* 3C-CSi (F4̄3m, #216): WC energy relative to the P63mc structure 0.30 meV/atom